Computed values

## GaSb (F-43m) with Ca on 3.12% of the Ga sites (5.5×10²⁰ cm⁻³), periodic array of neutral dopants, at the undoped r2SCAN+rVV10 lattice, site symmetry 3m, no spin-orbit coupling
TASK on r2SCAN geometries results
remark: not checked against measurements; another form is close in energy, and other methods may prefer it
Fermi level penetration into the valence band (rigid bands of the pure host, same hole density): 0.272 eV
DOS at the Fermi level in the rigid-band approximation (undoped host, same hole density): 3.2e+21 per eV per cm³

## wurtzite Al0.67Sc0.33N with Y on 16.7% of the cation sites, (0001) film at +3% biaxial strain, one quasi-random Al24Sc16Y8N48 cell, lowest unconstrained path found for polarization reversal in 48 formula units
DFT (LDA) results
remark: not checked against measurements
polarisation switching barrier: 17.1 meV per formula unit

## ZB gallium arsenide, Si atom occupying an As lattice site adjacent to an As-site vacancy, charge +1, spin 1/2, about Cs symmetry, nucleus: Ga with 3 As at 2.45 to 2.46 Å, with the most spin
DD-PBE0 on HSE06 geometries results
remark: this charge is never the stable one
spin density integrated over the atom's Voronoi cell: 0.361 electrons

## baddeleyite-type hafnium oxide, Zr atom occupying a Hf lattice site adjacent to the Cu interstitial, charge +2, spin 1/2, about C1 symmetry, nucleus: Hf with 7 O at 2.04 to 2.23 Å and 1 Cu at 2.55 Å, 2.55 Å from the atom with the most spin, the higher in isotropic coupling's size of 2 such
hybrid DFT (HSE06) results
remark: hardly checked against measurements for such a metal; the isotropic part lacks core polarization
principal component of A(¹⁷⁷Hf) with the smallest absolute value: -5.01 MHz
intermediate-magnitude principal value of the ¹⁷⁷Hf hyperfine tensor: -5.37 MHz
¹⁷⁷Hf HFC principal value Aii (greatest in magnitude): -6.14 MHz

## amorphous In-Ga-Zn oxide (In:Ga:Zn = 2:1:3), In atom (bonded to 6 O at 2.09 to 2.34 Å), defect-free, quenched sample 7
LAK on r2SCAN geometries results
remark: such values missed their lab check, which had only other elements; a learned potential made the glass; the sign means little, as η is near 1
¹¹⁵In C_Q: -189 MHz

## one H₂O impurity, intact or dissociated to a hydroxyl pair, in a-Ga-Zn-O (Ga:Zn = 1:2), mean over sites next to voids
hybrid DFT (HSE06) results
remark: a learned potential made the glass; not checked against measurements, and a related check on crystals missed
E(2 OH) − E(intact molecule): -0.43 eV

## second transition state for W–O bond cleavage by aqueous F⁻ in the WO3 cluster model WO2(OH)-OWO2OH, no further explicit waters, etchant at 1 mol/L, a path on which the metal first binds the new group; at this point: W-O breaks and H transfer
B3LYP-D4/C-PCM results
W–O distance to the leaving group: 2.669 Å
modulus of the imaginary frequency ωi: 826 1/cm

## indium zinc oxide (amorphous, 1 In per 2 Zn), O atom (bonded to 2 In and 1 Zn at 1.96 to 2.14 Å), defect-free quenched configuration #4
LAK on r2SCAN geometries results
remark: such values missed their lab check; a learned potential made the glass
¹⁷O quadrupole coupling constant (C_Q): 5.00 MHz

## gallium zinc oxide (amorphous, 5 Ga per 1 Zn), Ga atom (bonded to 4 O at 1.80 to 1.94 Å), defect-free quenched configuration #7
LAK on r2SCAN geometries results
remark: such values missed their lab check; a learned potential made the glass
nuclear quadrupole coupling constant C_Q of ⁷¹Ga: 24.8 MHz

## gas-phase reaction In(CH3O)2Cl + CH3OH → In(CH3O)3 + HCl
r2SCAN-D4//ωB97X-D3(BJ) results
H(products) − H(reactants) at 298 K: 91.7 kJ mol⁻¹

## bare hex-La2O3(0001), ordered monolayer of the carboxylic acid C5H10O2 (R-COOH → RCOO* + H*, R = butyl, H* on a surface anion), coverage 2.99 molecules nm⁻², 2 per surface cell
r2SCAN+rVV10 on rev-vdW-DF2 geometries results
remark: not checked against measurements; includes a rearrangement of the surface
monolayer formation energy per molecule from the uncoated substrate and the vapor (negative values favorable): -2.31 eV

## alpha-cristobalite SiO2 (101) surface carrying 4.9 × 10¹⁴ single silanols/cm², band of the Si-O stretch of OH bonded to Hf and Si (one mode per cell) at the reacting site before the step O-HfCl3* + O → O-HfOCl2* + Cl (earlier: HfCl4 binds at O-H and loses Cl as HCl), cell covering 1.6 square nanometres
r2SCAN+rVV10 results
remark: such values missed their lab check in r2SCAN+rVV10; less sure, as it couples to atoms that were held
harmonic frequency ω: 829 1/cm
harmonic band position after H → D exchange: 809 1/cm

## Ni(CO)4* on Ni/Si-terminated NiSi(111) precovered with 5.2 Cl*/nm², 1.16 nm² of surface per periodic cell
optB88-vdW//rev-vdW-DF2 results
remark: the same calculation in rev-vdW-DF2 missed its lab check on clean surfaces; an adsorbed state may be short-lived; it binds differently on the clean surface
change in adsorption energy relative to the clean surface (positive = weaker binding): 0.56 eV

## ZrO2 (polar orthorhombic, No. 29) doped with Al on 6.25% of cation sites and Cl on 3.12% of anion sites, zero stress, single Zr30Al2O62Cl2 SQS, single domain, axis 1 ∥ long axis, axis 3 ∥ P (fluorite reference)
DFT (LDA) results
remark: not checked against measurements
piezoelectric stress constant e33: -2.08 C/m²
piezoelectric stress constant e31: -1.89 C/m²
piezoelectric stress constant e32: -2.24 C/m²
piezoelectric stress constant e15: -0.30 C/m²
piezoelectric stress constant e24: 0.69 C/m²

## a shorted capacitor of polar (Pca21) Hf0.5Zr0.5O2 (111) between Pt(111) electrodes, 6 cation planes thick, ordered alloy, fcc Pt strained to fit the film, abrupt single-domain model, polarization counted from cubic fluorite, with La in place of all the outermost cations and 1/2 O removed for each outermost cation at its top interface, at the top electrode
PBEsol with a finer k-mesh on r2SCAN+rVV10 geometries results
remark: the same calculation in r2SCAN+rVV10 missed its lab check; an electrode reconstructed; includes any change in the interface's bonding
change in the interfacial barrier EC − EF on ferroelectric switching (P away from minus toward the electrode): 0.34 eV

## β-Si3N4(0001) substrate with reactive-site densities of 6.0 NH2/nm² and 6.0 NH/nm², reaction N-H* + HfBr4 → N-HfBr3* + HBr (first ligand exchange), cell cross-section 1.50 nm² parallel to the surface
RPBE//r2SCAN+rVV10 results
remark: not checked against measurements
reactant adsorption energy (negative if bound): 0.16 eV